Relaxed structures from a DFT study of Ni(CH3NC(CH3)NCH2)(Me-amd) adsorbed on Al-terminated NiAl(100)

They can include metastable forms and reference structures, such as a clean host or a free molecule. Learned potentials proposed many of the starting structures, and made any amorphous part.

A slab (Al72C8H17N4Ni55), relaxed in rev-vdW-DF2 with the first 72 atoms held:
156
Lattice="12.2214 0 0 0 12.2214 0 0 0 27.5" pbc="T T F"
Al 2.037 0 6
Al 6.111 0 6
Al 10.184 0 6
Al 0 2.037 6
Al 4.074 2.037 6
Al 8.148 2.037 6
Al 2.037 4.074 6
Al 6.111 4.074 6
Al 10.184 4.074 6
Al 0 6.111 6
Al 4.074 6.111 6
Al 8.148 6.111 6
Al 2.037 8.148 6
Al 6.111 8.148 6
Al 10.184 8.148 6
Al 0 10.184 6
Al 4.074 10.184 6
Al 8.148 10.184 6
Ni 0 0 7.44
Ni 4.074 0 7.44
Ni 8.148 0 7.44
Ni 2.037 2.037 7.44
Ni 6.111 2.037 7.44
Ni 10.184 2.037 7.44
Ni 0 4.074 7.44
Ni 4.074 4.074 7.44
Ni 8.148 4.074 7.44
Ni 2.037 6.111 7.44
Ni 6.111 6.111 7.44
Ni 10.184 6.111 7.44
Ni 0 8.148 7.44
Ni 4.074 8.148 7.44
Ni 8.148 8.148 7.44
Ni 2.037 10.184 7.44
Ni 6.111 10.184 7.44
Ni 10.184 10.184 7.44
Al 2.037 0 8.881
Al 6.111 0 8.881
Al 10.184 0 8.881
Al 0 2.037 8.881
Al 4.074 2.037 8.881
Al 8.148 2.037 8.881
Al 2.037 4.074 8.881
Al 6.111 4.074 8.881
Al 10.184 4.074 8.881
Al 0 6.111 8.881
Al 4.074 6.111 8.881
Al 8.148 6.111 8.881
Al 2.037 8.148 8.881
Al 6.111 8.148 8.881
Al 10.184 8.148 8.881
Al 0 10.184 8.881
Al 4.074 10.184 8.881
Al 8.148 10.184 8.881
Ni 0 0 10.321
Ni 4.074 0 10.321
Ni 8.148 0 10.321
Ni 2.037 2.037 10.321
Ni 6.111 2.037 10.321
Ni 10.184 2.037 10.321
Ni 0 4.074 10.321
Ni 4.074 4.074 10.321
Ni 8.148 4.074 10.321
Ni 2.037 6.111 10.321
Ni 6.111 6.111 10.321
Ni 10.184 6.111 10.321
Ni 0 8.148 10.321
Ni 4.074 8.148 10.321
Ni 8.148 8.148 10.321
Ni 2.037 10.184 10.321
Ni 6.111 10.184 10.321
Ni 10.184 10.184 10.321
Al 12.208 2.037 11.739
Al 6.105 -0.001 11.797
Al 4.072 2.035 11.782
Al 8.154 2.025 11.776
Al 2.038 4.092 11.759
Al 6.113 4.088 11.751
Al 10.176 4.06 11.765
Al 0.013 6.109 11.792
Al 4.085 6.135 11.771
Al 8.148 6.103 11.757
Al 10.21 8.133 11.774
Al 2.037 8.155 11.791
Al 6.102 8.164 11.773
Al -0.001 10.134 11.755
Al 4.081 10.206 11.798
Al 8.127 10.198 11.789
Al 2.064 12.213 11.765
Al 10.149 12.216 11.757
Ni 12.205 12.177 13.042
Ni 8.157 8.122 13.127
Ni 2.005 2.021 13.174
Ni 6.116 2.067 13.165
Ni 12.176 4.037 13.217
Ni 4.101 4.135 13.221
Ni 8.145 4.085 13.188
Ni 10.179 10.195 13.245
Ni 8.194 0.008 13.334
Ni 10.186 1.996 13.273
Ni 6.115 6.103 13.275
Ni 10.19 6.064 13.255
Ni 2.102 6.168 13.261
Ni 4.07 8.175 13.265
Ni 2.037 10.196 13.25
Ni 6.072 10.231 13.334
Ni 4.013 0.015 13.417
Ni 0.037 8.093 13.366
Al 2.025 4.06 14.517
Al 6.133 0.094 14.611
Al 12.209 2.039 14.584
Al 4.051 2.124 14.62
Al 8.141 2.076 14.641
Al 6.144 4.039 14.612
Al 10.147 4.043 14.64
Al 0.038 6.034 14.642
Al 8.146 6.115 14.627
Al 10.13 8.114 14.582
Al 6.17 8.154 14.582
Al 8.16 10.133 14.637
Al 12.18 10.149 14.585
Al 1.843 0.098 14.677
Al 4.12 6.083 14.69
Al 4.041 10.195 14.718
Al 10.281 12.207 14.674
Al 2.089 8.158 14.768
N 0.484 0.915 16.083
Ni 1.842 10.43 16.118
N 12.162 10.77 16.426
C 11.576 12.169 16.37
N 3.072 7.799 16.523
C 3.51 6.404 16.617
N 3.673 10.041 16.705
H 2.654 5.751 16.849
H 2.059 1.999 16.977
H 4.125 12.061 17.045
C 3.717 8.737 17.189
C 1.171 1.424 17.289
H 12.064 8.877 17.336
H 4.301 6.243 17.361
H 10.519 9.752 17.354
H 10.454 1.378 17.52
C 11.616 9.876 17.458
C 10.814 0.342 17.631
C 4.245 11.099 17.562
H 5.324 10.944 17.735
H 9.925 11.93 17.766
H 1.509 0.589 17.928
H 0.529 2.095 17.884
H 5.63 8.317 18.081
C 4.572 8.43 18.383
H 11.837 10.229 18.478
H 3.721 11.165 18.529
H 11.414 0.289 18.557
H 4.253 7.501 18.867
H 4.527 9.241 19.118

A slab (Al72C8H17N4Ni55), relaxed in rev-vdW-DF2 with the first 72 atoms held:
156
Lattice="12.2214 0 0 0 12.2214 0 0 0 27.5" pbc="T T F"
Al 2.037 0 6
Al 6.111 0 6
Al 10.184 0 6
Al 0 2.037 6
Al 4.074 2.037 6
Al 8.148 2.037 6
Al 2.037 4.074 6
Al 6.111 4.074 6
Al 10.184 4.074 6
Al 0 6.111 6
Al 4.074 6.111 6
Al 8.148 6.111 6
Al 2.037 8.148 6
Al 6.111 8.148 6
Al 10.184 8.148 6
Al 0 10.184 6
Al 4.074 10.184 6
Al 8.148 10.184 6
Ni 0 0 7.44
Ni 4.074 0 7.44
Ni 8.148 0 7.44
Ni 2.037 2.037 7.44
Ni 6.111 2.037 7.44
Ni 10.184 2.037 7.44
Ni 0 4.074 7.44
Ni 4.074 4.074 7.44
Ni 8.148 4.074 7.44
Ni 2.037 6.111 7.44
Ni 6.111 6.111 7.44
Ni 10.184 6.111 7.44
Ni 0 8.148 7.44
Ni 4.074 8.148 7.44
Ni 8.148 8.148 7.44
Ni 2.037 10.184 7.44
Ni 6.111 10.184 7.44
Ni 10.184 10.184 7.44
Al 2.037 0 8.881
Al 6.111 0 8.881
Al 10.184 0 8.881
Al 0 2.037 8.881
Al 4.074 2.037 8.881
Al 8.148 2.037 8.881
Al 2.037 4.074 8.881
Al 6.111 4.074 8.881
Al 10.184 4.074 8.881
Al 0 6.111 8.881
Al 4.074 6.111 8.881
Al 8.148 6.111 8.881
Al 2.037 8.148 8.881
Al 6.111 8.148 8.881
Al 10.184 8.148 8.881
Al 0 10.184 8.881
Al 4.074 10.184 8.881
Al 8.148 10.184 8.881
Ni 0 0 10.321
Ni 4.074 0 10.321
Ni 8.148 0 10.321
Ni 2.037 2.037 10.321
Ni 6.111 2.037 10.321
Ni 10.184 2.037 10.321
Ni 0 4.074 10.321
Ni 4.074 4.074 10.321
Ni 8.148 4.074 10.321
Ni 2.037 6.111 10.321
Ni 6.111 6.111 10.321
Ni 10.184 6.111 10.321
Ni 0 8.148 10.321
Ni 4.074 8.148 10.321
Ni 8.148 8.148 10.321
Ni 2.037 10.184 10.321
Ni 6.111 10.184 10.321
Ni 10.184 10.184 10.321
Al 12.192 6.106 11.734
Al 2.039 0.003 11.814
Al 10.214 0.005 11.797
Al 4.05 2.034 11.764
Al 8.19 2.037 11.753
Al 12.212 2.022 11.803
Al 2.018 4.064 11.758
Al 6.104 4.104 11.757
Al 10.172 4.058 11.779
Al 4.065 6.125 11.764
Al 8.132 6.105 11.787
Al 6.119 8.138 11.788
Al 10.167 8.147 11.762
Al 2.043 8.167 11.763
Al 0.03 10.2 11.78
Al 4.077 10.202 11.792
Al 8.163 10.176 11.777
Al 6.116 12.186 11.752
Ni 6.135 2.027 13.03
Ni 1.946 6.119 13.136
Ni 8.148 0.043 13.223
Ni 4.054 4.059 13.198
Ni 12.193 4.084 13.224
Ni 10.181 6.115 13.186
Ni 12.209 8.122 13.201
Ni 4.095 8.196 13.239
Ni 10.253 10.156 13.203
Ni 4.118 0.04 13.281
Ni 2.038 2.065 13.286
Ni 8.112 4.029 13.251
Ni 6.072 6.14 13.322
Ni 8.136 8.114 13.312
Ni 6.117 10.133 13.273
Ni 2.084 10.175 13.295
Ni 0.044 0.004 13.37
Ni 10.153 2.045 13.362
Al 3.956 6.116 14.544
Al 2.024 4.119 14.602
Al 6.085 4.102 14.603
Al 10.156 4.116 14.636
Al 8.173 6.056 14.632
Al 12.195 6.11 14.618
Al 2.029 8.109 14.597
Al 10.194 8.132 14.624
Al 0.036 10.131 14.641
Al 8.21 10.196 14.561
Al 6.16 12.18 14.594
Al 10.162 12.179 14.634
Al 2.087 0.02 14.701
Al 8.031 2.042 14.679
Al -0.001 2.082 14.652
Al 4.237 2.129 14.67
Al 6.13 8.121 14.751
Al 4.098 10.172 14.757
Ni 4.081 0.117 15.925
N 5.562 2.935 16.065
N 6.162 0.581 16.41
C 6.708 1.986 16.36
N 4.477 9.546 16.535
C 5.397 8.405 16.629
H 4.872 7.471 16.927
H 3.95 3.969 16.962
C 4.848 3.41 17.273
H 6.388 10.918 17.302
H 6.186 8.589 17.383
H 7.845 11.926 17.403
H 7.766 3.468 17.509
N 3.563 11.395 17.531
C 6.738 11.948 17.451
C 7.453 2.417 17.622
C 3.962 10.143 17.641
H 8.369 1.827 17.762
H 4.524 2.557 17.893
H 5.468 4.085 17.885
H 2.577 0.84 18.31
H 6.443 0.045 18.466
H 6.855 2.337 18.547
C 2.85 12.044 18.62
H 4.1 8.337 18.814
C 3.846 9.394 18.939
H 1.918 11.514 18.887
H 2.817 9.467 19.325
H 3.471 12.122 19.531
H 4.51 9.826 19.706

A slab (Al72C8H17N4Ni55), relaxed in rev-vdW-DF2 with the first 72 atoms held:
156
Lattice="12.2214 0 0 0 12.2214 0 0 0 27.5" pbc="T T F"
Al 2.037 0 6
Al 6.111 0 6
Al 10.184 0 6
Al 0 2.037 6
Al 4.074 2.037 6
Al 8.148 2.037 6
Al 2.037 4.074 6
Al 6.111 4.074 6
Al 10.184 4.074 6
Al 0 6.111 6
Al 4.074 6.111 6
Al 8.148 6.111 6
Al 2.037 8.148 6
Al 6.111 8.148 6
Al 10.184 8.148 6
Al 0 10.184 6
Al 4.074 10.184 6
Al 8.148 10.184 6
Ni 0 0 7.44
Ni 4.074 0 7.44
Ni 8.148 0 7.44
Ni 2.037 2.037 7.44
Ni 6.111 2.037 7.44
Ni 10.184 2.037 7.44
Ni 0 4.074 7.44
Ni 4.074 4.074 7.44
Ni 8.148 4.074 7.44
Ni 2.037 6.111 7.44
Ni 6.111 6.111 7.44
Ni 10.184 6.111 7.44
Ni 0 8.148 7.44
Ni 4.074 8.148 7.44
Ni 8.148 8.148 7.44
Ni 2.037 10.184 7.44
Ni 6.111 10.184 7.44
Ni 10.184 10.184 7.44
Al 2.037 0 8.881
Al 6.111 0 8.881
Al 10.184 0 8.881
Al 0 2.037 8.881
Al 4.074 2.037 8.881
Al 8.148 2.037 8.881
Al 2.037 4.074 8.881
Al 6.111 4.074 8.881
Al 10.184 4.074 8.881
Al 0 6.111 8.881
Al 4.074 6.111 8.881
Al 8.148 6.111 8.881
Al 2.037 8.148 8.881
Al 6.111 8.148 8.881
Al 10.184 8.148 8.881
Al 0 10.184 8.881
Al 4.074 10.184 8.881
Al 8.148 10.184 8.881
Ni 0 0 10.321
Ni 4.074 0 10.321
Ni 8.148 0 10.321
Ni 2.037 2.037 10.321
Ni 6.111 2.037 10.321
Ni 10.184 2.037 10.321
Ni 0 4.074 10.321
Ni 4.074 4.074 10.321
Ni 8.148 4.074 10.321
Ni 2.037 6.111 10.321
Ni 6.111 6.111 10.321
Ni 10.184 6.111 10.321
Ni 0 8.148 10.321
Ni 4.074 8.148 10.321
Ni 8.148 8.148 10.321
Ni 2.037 10.184 10.321
Ni 6.111 10.184 10.321
Ni 10.184 10.184 10.321
Al 6.087 0.013 11.767
Al 0.005 2.003 11.784
Al 4.071 2.044 11.775
Al 8.128 2.05 11.76
Al 2.046 4.053 11.773
Al 6.098 4.062 11.763
Al 10.171 4.079 11.758
Al 0 6.129 11.765
Al 4.069 6.094 11.764
Al 8.162 6.115 11.76
Al 10.185 8.146 11.778
Al 2.034 8.157 11.784
Al 6.122 8.16 11.753
Al 0.014 10.197 11.81
Al 4.063 10.196 11.793
Al 8.168 10.178 11.758
Al 2.018 12.216 11.809
Al 10.22 12.211 11.79
Ni 8.146 0.023 13.115
Ni 12.191 4.085 13.118
Ni 6.12 6.128 13.114
Ni 10.147 2.045 13.242
Ni 8.149 4.07 13.212
Ni 2.067 6.09 13.216
Ni 4.11 8.123 13.242
Ni 6.118 10.174 13.196
Ni 4.041 0.065 13.271
Ni 2.072 1.986 13.301
Ni 6.066 2.069 13.322
Ni 4.064 4.031 13.316
Ni 10.167 6.12 13.277
Ni 8.168 8.15 13.268
Ni 12.181 8.166 13.266
Ni 10.244 10.139 13.28
Ni 2.031 10.202 13.297
Ni 0.023 12.177 13.443
Al 8.13 2.016 14.62
Al 12.194 2.112 14.564
Al 1.964 4.075 14.605
Al 10.187 4.09 14.629
Al 6.139 4.16 14.574
Al 0.017 6.079 14.592
Al 4.12 6.088 14.622
Al 8.094 6.088 14.615
Al 2.042 8.077 14.594
Al 6.143 8.121 14.624
Al 4.169 10.219 14.636
Al 8.148 10.247 14.556
Al 6.15 12.202 14.58
Al 10.121 12.206 14.616
Al 4.076 2.026 14.726
Al 10.131 8.094 14.709
Al 2.044 0.026 14.846
Al 12.186 10.087 14.869
Ni 2.193 10.022 15.858
C 10.375 8.652 16.634
N 11.625 9.432 16.641
N 1.964 0.718 16.712
N 3.979 1.896 16.653
H 5.99 2.465 16.81
H 0.082 12.017 16.898
H 9.51 9.256 16.976
C 2.899 1.458 17.321
H 10.449 7.767 17.288
C 5.083 2.47 17.432
C 0.742 0.447 17.482
N 1.516 9.629 17.555
H 0.183 1.376 17.692
H 4.888 3.515 17.731
C 0.224 9.332 17.702
H 5.31 1.869 18.325
H 3.437 9.806 18.345
H 0.954 12.16 18.435
C 2.421 9.583 18.696
C 2.705 1.829 18.771
H 1.699 2.247 18.916
C 11.913 8.88 19.036
H 3.428 2.572 19.111
H 10.831 9.033 19.1
H 12.116 7.808 19.2
H 2.442 8.588 19.174
H 2.783 0.942 19.421
H 2.16 10.328 19.472
H 0.179 9.431 19.852

A slab (Al72C8H17N4Ni55), relaxed in rev-vdW-DF2 with the first 72 atoms held:
156
Lattice="12.2214 0 0 0 12.2214 0 0 0 27.5" pbc="T T F"
Al 2.037 0 6
Al 6.111 0 6
Al 10.184 0 6
Al 0 2.037 6
Al 4.074 2.037 6
Al 8.148 2.037 6
Al 2.037 4.074 6
Al 6.111 4.074 6
Al 10.184 4.074 6
Al 0 6.111 6
Al 4.074 6.111 6
Al 8.148 6.111 6
Al 2.037 8.148 6
Al 6.111 8.148 6
Al 10.184 8.148 6
Al 0 10.184 6
Al 4.074 10.184 6
Al 8.148 10.184 6
Ni 0 0 7.44
Ni 4.074 0 7.44
Ni 8.148 0 7.44
Ni 2.037 2.037 7.44
Ni 6.111 2.037 7.44
Ni 10.184 2.037 7.44
Ni 0 4.074 7.44
Ni 4.074 4.074 7.44
Ni 8.148 4.074 7.44
Ni 2.037 6.111 7.44
Ni 6.111 6.111 7.44
Ni 10.184 6.111 7.44
Ni 0 8.148 7.44
Ni 4.074 8.148 7.44
Ni 8.148 8.148 7.44
Ni 2.037 10.184 7.44
Ni 6.111 10.184 7.44
Ni 10.184 10.184 7.44
Al 2.037 0 8.881
Al 6.111 0 8.881
Al 10.184 0 8.881
Al 0 2.037 8.881
Al 4.074 2.037 8.881
Al 8.148 2.037 8.881
Al 2.037 4.074 8.881
Al 6.111 4.074 8.881
Al 10.184 4.074 8.881
Al 0 6.111 8.881
Al 4.074 6.111 8.881
Al 8.148 6.111 8.881
Al 2.037 8.148 8.881
Al 6.111 8.148 8.881
Al 10.184 8.148 8.881
Al 0 10.184 8.881
Al 4.074 10.184 8.881
Al 8.148 10.184 8.881
Ni 0 0 10.321
Ni 4.074 0 10.321
Ni 8.148 0 10.321
Ni 2.037 2.037 10.321
Ni 6.111 2.037 10.321
Ni 10.184 2.037 10.321
Ni 0 4.074 10.321
Ni 4.074 4.074 10.321
Ni 8.148 4.074 10.321
Ni 2.037 6.111 10.321
Ni 6.111 6.111 10.321
Ni 10.184 6.111 10.321
Ni 0 8.148 10.321
Ni 4.074 8.148 10.321
Ni 8.148 8.148 10.321
Ni 2.037 10.184 10.321
Ni 6.111 10.184 10.321
Ni 10.184 10.184 10.321
Al 10.189 0 11.748
Al 2.047 4.044 11.748
Al 2.023 8.164 11.731
Al 2.029 12.198 11.747
Al 6.126 0.031 11.775
Al 0 2.035 11.761
Al 4.099 2.054 11.776
Al 8.137 2.057 11.788
Al 6.118 4.084 11.803
Al 10.167 4.093 11.802
Al 4.092 6.093 11.778
Al 8.156 6.118 11.831
Al 12.161 6.105 11.778
Al 6.128 8.148 11.791
Al 10.177 8.126 11.799
Al 0.006 10.174 11.774
Al 4.085 10.184 11.757
Al 8.146 10.175 11.776
Ni 2.031 1.956 13.148
Ni 1.986 6.104 13.056
Ni 4.034 8.141 13.145
Ni 10.202 10.216 13.145
Ni 4.078 12.201 13.149
Ni 8.156 0.01 13.242
Ni 10.21 2.001 13.152
Ni 2.03 10.207 13.248
Ni 8.133 4.107 13.317
Ni 12.218 4.095 13.262
Ni 6.082 6.117 13.349
Ni 0.041 8.103 13.267
Ni 8.149 8.134 13.342
Ni 6.139 10.252 13.255
Ni 0.011 12.2 13.289
Ni 6.135 2.096 13.356
Ni 4.12 4.081 13.352
Ni 10.183 6.106 13.481
Al 2.036 3.965 14.514
Al 6.099 0.035 14.643
Al 0.008 2.033 14.616
Al 4.027 1.963 14.582
Al 8.232 2.035 14.639
Al 10.198 3.979 14.649
Al 2.082 8.198 14.567
Al 6.018 8.235 14.598
Al 10.226 8.245 14.612
Al 4.079 10.216 14.607
Al 8.194 10.205 14.634
Al 12.198 10.155 14.646
Al 2.072 12.217 14.649
Al 10.189 12.212 14.624
Al 6.126 4.109 14.733
Al 0.113 6.09 14.731
Al 3.786 6.144 14.67
Al 8.098 6.123 14.773
Ni 5.684 6.362 15.932
N 2.545 7.014 16.141
C 1.192 6.415 16.487
N 6.299 4.295 16.702
N 8.116 5.768 16.735
H 4.404 3.453 16.97
H 9.404 7.389 17.041
H 1.349 5.501 17.09
H 0.618 7.129 17.107
C 3.303 7.494 17.223
C 7.37 4.832 17.34
N 4.583 7.205 17.283
C 5.355 3.522 17.52
C 9.146 6.438 17.534
H 10.073 5.839 17.597
H 5.709 2.492 17.701
H 1.659 8.714 17.889
C 2.638 8.374 18.247
H 5.471 8.896 18.226
H 6.373 7.373 18.364
C 5.366 7.807 18.371
H 3.255 9.262 18.447
H 5.146 4.018 18.481
H 8.798 6.673 18.552
C 7.718 4.368 18.729
H 7.373 3.341 18.891
H 8.803 4.395 18.879
H 2.492 7.846 19.204
H 4.907 7.622 19.357
H 7.256 5.004 19.503
